trigonal CoNi2Cu2 (#164), (10-10) slab, 8.6 Å slab
functional: HSE
remark: doubtful: the cells may be in different spin or electronic states, so their differences needn't come from the stated change
density of states within about 0.2 eV of the Fermi energy: 0.264 states/eV per atom
electron spin polarization in an energy window around EF: -19.64 %
max. atomic spin moment ms: 2.200 Bohr magnetons

orthorhombic CrWB8 (#47)
functional: OFR2
computed band gap: 0.00 eV

rhombohedral SrNiCu2Ga4 (#166), point defect Zn_Ni, 1 of 4 replaced
functional: r²SCAN
lattice parameter a: 4.120 Å
lattice constant c: 28.44 Å
mean dopant–neighbour distance over the 8 closest atoms: 2.730 Å
atomic volume change ΔΩ/Ω0: 1.654 %

triclinic Ga6Al2N3As5 (#1), point defect O_N (site 2 of 3), 1 of 6 replaced
functional: HSE
remark: doubtful: it includes the strain energy of another functional's geometry
substitutional energy: -2.18 eV

monoclinic Ga4S3Te3 (#8)
functional: DFT-LDA
cell volume per atom: 23.9 Å³/atom

SrCaMo2O8 (I-4m2), neutral Mo vacancy (site 2 of 2), 36-atom cell
functional: r²SCAN
mean outward displacement of first-shell atoms from the defect site: -0.476 Å
largest atomic shift in the host crystal: 0.483 Å

trigonal La3Bi2S (#164), (11-20) slab, 8.9 Å slab
functional: SCAN+rVV10
density of states within about 0.2 eV of the Fermi energy: 0.391 states/eV per atom

monoclinic V10Mo (#12), (001) slab, 16.8 Å slab
functional: r2SCAN+SOC
density of states within about 0.2 eV of the Fermi energy: 1.450 states/eV per atom

pyrite-type GeN2, point defect As_N, As doping level: 12.5%
functional: SCAN0
computed largest eigenvalue gap in the neighborhood of the Fermi level: 2.776 eV
computed gap between the highest occupied and lowest unoccupied levels: 2.776 eV

UOSe (P4/nmm)
functional: MS0
net magnetic moment μ: 0.67 Bohr magnetons per atom

monoclinic In5As3Sb2 (#12), (100) slab, 9.3 Å slab
functional: MACE-MPA-0 (machine-learned potential)
surface energy σ: 0.34 J m-2

ZnCdHg6S4Te2Se2 (Cm)
functional: HSE
remark: doubtful: it includes the strain energy of another functional's geometry
ΔH_mix relative to CdHg3S2TeSe (Imm2) and ZnHg3S2TeSe (Imm2): 0.730 meV per atom

monoclinic In5P2As3 (#5), (100) slab, 9.5 Å slab
functional: GGA-PBEsol
conduction band minimum below the vacuum level: 3.98 eV

tetragonal Sn4GeTe5 (#79), (100) slab, 14.7 Å slab
functional: r²SCAN
conduction band minimum below the vacuum level: 3.74 eV

Ca2Al3Si4 (P21), neutral Al-on-Ca antisite (18-fold site), 36-atom cell, from the pure elements
functional: r²SCAN
formation energy E_f: 2.16 eV

MgCd2ZnTe4 (P1), Ag substituting for Mg, 1 in 4
functional: HSE
substitutional energy: 2.55 eV